DFT results

Ag2GeS3 in Cmc21, temperature: 300; Boltzmann equation in PET-MAD, on a structure that the potential relaxed and DFT didn't; average fractional linewidth Γ/ω at T = 300 K from the phonon BTE with an ML potential: 14.74 %
Mg2Al3CrS8 in R-3m, temperature: 300; Boltzmann equation in PET-OMat, on a structure that the potential relaxed and DFT didn't; average fractional linewidth Γ/ω at T = 300 K from the phonon BTE with an ML potential: 1.22 %; relative weight of the Wigner coherence term in κ_lat at 300 K (BTE with an ML interatomic potential): 5.04 %; 4ph share of the total scattering rate of heat-carrying phonons at 300 K (phonon BTE with an ML potential): 4.5 %; phonon mean-free-path at a normalised accumulated thermal conductivity of 0.5 at 300 K (Peierls–Boltzmann equation, ML interatomic potential): 66.9 nm
quadruple perovskite LaCu3Cr4O12, temperature: 300; Boltzmann equation in PET-OMat, on a structure that the potential relaxed and DFT didn't; average fractional linewidth Γ/ω at T = 300 K from the phonon BTE with an ML potential: 0.82 %; relative weight of the Wigner coherence term in κ_lat at 300 K (BTE with an ML interatomic potential): 2.86 %; 4ph share of the total scattering rate of heat-carrying phonons at 300 K (phonon BTE with an ML potential): 3.0 %; phonon mean-free-path at a normalised accumulated thermal conductivity of 0.5 at 300 K (Peierls–Boltzmann equation, ML interatomic potential): 134.4 nm
MnBO3 in C2/c, No. 15, temperature: 300; Boltzmann equation in PET-OMat, on a structure that the potential relaxed and DFT didn't; average fractional linewidth Γ/ω at T = 300 K from the phonon BTE with an ML potential: 1.12 %; relative weight of the Wigner coherence term in κ_lat at 300 K (BTE with an ML interatomic potential): 2.80 %; 4ph share of the total scattering rate of heat-carrying phonons at 300 K (phonon BTE with an ML potential): 5.7 %; phonon mean-free-path at a normalised accumulated thermal conductivity of 0.5 at 300 K (Peierls–Boltzmann equation, ML interatomic potential): 18.7 nm
Nb3N2 in R-3c, No. 167, temperature: 300; Boltzmann equation in PET-MAD, on a structure that the potential relaxed and DFT didn't; average fractional linewidth Γ/ω at T = 300 K from the phonon BTE with an ML potential: 0.20 %; relative weight of the Wigner coherence term in κ_lat at 300 K (BTE with an ML interatomic potential): 0.18 %; 4ph share of the total scattering rate of heat-carrying phonons at 300 K (phonon BTE with an ML potential): 17.7 %; phonon mean-free-path at a normalised accumulated thermal conductivity of 0.5 at 300 K (Peierls–Boltzmann equation, ML interatomic potential): 96.0 nm
NaCu3F7 in C2/c, No. 15, temperature: 300; Boltzmann equation in PET-OMat, on a structure that the potential relaxed and DFT didn't; average fractional linewidth Γ/ω at T = 300 K from the phonon BTE with an ML potential: 9.40 %
BaMgCrF7 in P2_1/c, No. 14, temperature: 300; Boltzmann equation in PET-OMat, on a structure that the potential relaxed and DFT didn't; average fractional linewidth Γ/ω at T = 300 K from the phonon BTE with an ML potential: 3.00 %; relative weight of the Wigner coherence term in κ_lat at 300 K (BTE with an ML interatomic potential): 30.00 %; 4ph share of the total scattering rate of heat-carrying phonons at 300 K (phonon BTE with an ML potential): 7.0 %; phonon mean-free-path at a normalised accumulated thermal conductivity of 0.5 at 300 K (Peierls–Boltzmann equation, ML interatomic potential): 12.9 nm
Mn2ScO6 in P-31m, No. 162, temperature: 300; Boltzmann equation in PET-OMat, on a structure that the potential relaxed and DFT didn't; average fractional linewidth Γ/ω at T = 300 K from the phonon BTE with an ML potential: 1.20 %; relative weight of the Wigner coherence term in κ_lat at 300 K (BTE with an ML interatomic potential): 3.00 %; 4ph share of the total scattering rate of heat-carrying phonons at 300 K (phonon BTE with an ML potential): 5.0 %; phonon mean-free-path at a normalised accumulated thermal conductivity of 0.5 at 300 K (Peierls–Boltzmann equation, ML interatomic potential): 22.4 nm
1T-GeI2, temperature: 300; Boltzmann equation in PET-MAD, on a structure that the potential relaxed and DFT didn't; average fractional linewidth Γ/ω at T = 300 K from the phonon BTE with an ML potential: 21.30 %
FeCrTeO6 in P4_2nm, No. 102, temperature: 300; Boltzmann equation in PET-OMat, on a structure that the potential relaxed and DFT didn't; average fractional linewidth Γ/ω at T = 300 K from the phonon BTE with an ML potential: 0.84 %; relative weight of the Wigner coherence term in κ_lat at 300 K (BTE with an ML interatomic potential): 1.43 %; 4ph share of the total scattering rate of heat-carrying phonons at 300 K (phonon BTE with an ML potential): 2.9 %; phonon mean-free-path at a normalised accumulated thermal conductivity of 0.5 at 300 K (Peierls–Boltzmann equation, ML interatomic potential): 83.5 nm
ordered HgSn0.5Si0.5As2 in I-4, No. 82, temperature: 300; Boltzmann equation in PET-MAD, on a structure that the potential relaxed and DFT didn't; average fractional linewidth Γ/ω at T = 300 K from the phonon BTE with an ML potential: 2.05 %; relative weight of the Wigner coherence term in κ_lat at 300 K (BTE with an ML interatomic potential): 2.85 %; 4ph share of the total scattering rate of heat-carrying phonons at 300 K (phonon BTE with an ML potential): 21.6 %; phonon mean-free-path at a normalised accumulated thermal conductivity of 0.5 at 300 K (Peierls–Boltzmann equation, ML interatomic potential): 87.8 nm
In3CrO6 in R-3, No. 148, temperature: 300; Boltzmann equation in PET-OMat, on a structure that the potential relaxed and DFT didn't; average fractional linewidth Γ/ω at T = 300 K from the phonon BTE with an ML potential: 1.60 %; relative weight of the Wigner coherence term in κ_lat at 300 K (BTE with an ML interatomic potential): 3.68 %; 4ph share of the total scattering rate of heat-carrying phonons at 300 K (phonon BTE with an ML potential): 4.0 %; phonon mean-free-path at a normalised accumulated thermal conductivity of 0.5 at 300 K (Peierls–Boltzmann equation, ML interatomic potential): 99.1 nm
LiBr in Fm-3m, No. 225, temperature: 300; Boltzmann equation in PET-MAD, on a structure that the potential relaxed and DFT didn't; average fractional linewidth Γ/ω at T = 300 K from the phonon BTE with an ML potential: 36.88 %
SbSe2 in C2/m, No. 12, temperature: 300; Boltzmann equation in PET-MAD, on a structure that the potential relaxed and DFT didn't; average fractional linewidth Γ/ω at T = 300 K from the phonon BTE with an ML potential: 9.33 %
MgMn3Cr8O16 in P-4m2, temperature: 300; Boltzmann equation in PET-OMat, on a structure that the potential relaxed and DFT didn't; average fractional linewidth Γ/ω at T = 300 K from the phonon BTE with an ML potential: 0.50 %; relative weight of the Wigner coherence term in κ_lat at 300 K (BTE with an ML interatomic potential): 1.00 %; 4ph share of the total scattering rate of heat-carrying phonons at 300 K (phonon BTE with an ML potential): 3.0 %; phonon mean-free-path at a normalised accumulated thermal conductivity of 0.5 at 300 K (Peierls–Boltzmann equation, ML interatomic potential): 165.2 nm
PbMn2O6 in P-31m, temperature: 300; Boltzmann equation in PET-OMat, on a structure that the potential relaxed and DFT didn't; average fractional linewidth Γ/ω at T = 300 K from the phonon BTE with an ML potential: 0.90 %; relative weight of the Wigner coherence term in κ_lat at 300 K (BTE with an ML interatomic potential): 2.00 %; 4ph share of the total scattering rate of heat-carrying phonons at 300 K (phonon BTE with an ML potential): 4.0 %; phonon mean-free-path at a normalised accumulated thermal conductivity of 0.5 at 300 K (Peierls–Boltzmann equation, ML interatomic potential): 62.8 nm
LaCrSbO6 in Cc, No. 9, temperature: 300; Boltzmann equation in PET-OMat, on a structure that the potential relaxed and DFT didn't; average fractional linewidth Γ/ω at T = 300 K from the phonon BTE with an ML potential: 2.67 %; relative weight of the Wigner coherence term in κ_lat at 300 K (BTE with an ML interatomic potential): 12.78 %; 4ph share of the total scattering rate of heat-carrying phonons at 300 K (phonon BTE with an ML potential): 4.2 %; phonon mean-free-path at a normalised accumulated thermal conductivity of 0.5 at 300 K (Peierls–Boltzmann equation, ML interatomic potential): 13.9 nm
Ba2GeSe in Cmcm, No. 63, temperature: 300; Boltzmann equation in PET-MAD, on a structure that the potential relaxed and DFT didn't; average fractional linewidth Γ/ω at T = 300 K from the phonon BTE with an ML potential: 1.59 %; relative weight of the Wigner coherence term in κ_lat at 300 K (BTE with an ML interatomic potential): 3.04 %; 4ph share of the total scattering rate of heat-carrying phonons at 300 K (phonon BTE with an ML potential): 9.6 %; phonon mean-free-path at a normalised accumulated thermal conductivity of 0.5 at 300 K (Peierls–Boltzmann equation, ML interatomic potential): 24.0 nm
Gd3ScO6 in R-3, No. 148, temperature: 300; Boltzmann equation in PET-OMat, on a structure that the potential relaxed and DFT didn't; average fractional linewidth Γ/ω at T = 300 K from the phonon BTE with an ML potential: 2.12 %; relative weight of the Wigner coherence term in κ_lat at 300 K (BTE with an ML interatomic potential): 5.75 %; 4ph share of the total scattering rate of heat-carrying phonons at 300 K (phonon BTE with an ML potential): 2.7 %; phonon mean-free-path at a normalised accumulated thermal conductivity of 0.5 at 300 K (Peierls–Boltzmann equation, ML interatomic potential): 82.3 nm
α-Cu(IO3)2, temperature: 300; Boltzmann equation in PET-OMat, on a structure that the potential relaxed and DFT didn't; average fractional linewidth Γ/ω at T = 300 K from the phonon BTE with an ML potential: 3.92 %; relative weight of the Wigner coherence term in κ_lat at 300 K (BTE with an ML interatomic potential): 22.58 %; 4ph share of the total scattering rate of heat-carrying phonons at 300 K (phonon BTE with an ML potential): 13.4 %; phonon mean-free-path at a normalised accumulated thermal conductivity of 0.5 at 300 K (Peierls–Boltzmann equation, ML interatomic potential): 12.4 nm
LiNiVO4 in Imma, No. 74, temperature: 300; Boltzmann equation in PET-OMat, on a structure that the potential relaxed and DFT didn't; average fractional linewidth Γ/ω at T = 300 K from the phonon BTE with an ML potential: 3.33 %; relative weight of the Wigner coherence term in κ_lat at 300 K (BTE with an ML interatomic potential): 8.15 %; 4ph share of the total scattering rate of heat-carrying phonons at 300 K (phonon BTE with an ML potential): 8.4 %; phonon mean-free-path at a normalised accumulated thermal conductivity of 0.5 at 300 K (Peierls–Boltzmann equation, ML interatomic potential): 20.8 nm
FeTiO3 in P-1, No. 2, temperature: 300, grain: 50; Boltzmann equation in PET-OMat, on a structure that the potential relaxed and DFT didn't; average fractional linewidth Γ/ω at T = 300 K from the phonon BTE with an ML potential: 3.83 %; relative weight of the Wigner coherence term in κ_lat at 300 K (BTE with an ML interatomic potential): 12.19 %; 4ph share of the total scattering rate of heat-carrying phonons at 300 K (phonon BTE with an ML potential): 6.4 %; phonon mean-free-path at a normalised accumulated thermal conductivity of 0.5 at 300 K (Peierls–Boltzmann equation, ML interatomic potential): 17.6 nm
CrSb2S4Br in C2/m, No. 12, temperature: 300; Boltzmann equation in PET-OMat, on a structure that the potential relaxed and DFT didn't; average fractional linewidth Γ/ω at T = 300 K from the phonon BTE with an ML potential: 3.11 %; relative weight of the Wigner coherence term in κ_lat at 300 K (BTE with an ML interatomic potential): 9.47 %; 4ph share of the total scattering rate of heat-carrying phonons at 300 K (phonon BTE with an ML potential): 18.0 %; phonon mean-free-path at a normalised accumulated thermal conductivity of 0.5 at 300 K (Peierls–Boltzmann equation, ML interatomic potential): 5.7 nm
HgIn2GeAs4 in I-42m, No. 121, temperature: 300, grain: 20; Boltzmann equation in PET-MAD, on a structure that the potential relaxed and DFT didn't; average fractional linewidth Γ/ω at T = 300 K from the phonon BTE with an ML potential: 1.30 %; relative weight of the Wigner coherence term in κ_lat at 300 K (BTE with an ML interatomic potential): 1.64 %; 4ph share of the total scattering rate of heat-carrying phonons at 300 K (phonon BTE with an ML potential): 16.4 %; phonon mean-free-path at a normalised accumulated thermal conductivity of 0.5 at 300 K (Peierls–Boltzmann equation, ML interatomic potential): 163.9 nm